isolated neutral H–Na atom pair, lowest electronic state found, classical scattering, repulsive part of the potential, vs. center-of-mass energy by scalar-relativistic CCSD(T) (remark: not checked against measurements) -> momentum transfer cross-section σ_mt at a collision energy of 100 eV 0.464 Å², momentum transfer cross-section σ_mt at a collision energy of 300 eV 0.184 Å², momentum transfer cross-section σ_mt at a collision energy of 1000 eV 0.0525 Å²